Computed values

| formula | space group | case | functional | energy of adsorption of CH₃ from the D4-corrected HSE06 hybrid functional [eV] |
|---|---|---|---|---|
| RuIrSn₈ | C222 | (010) surface | the study of adsorption in HSE06+D4 (starting from r²SCAN's structures) | 0.33 |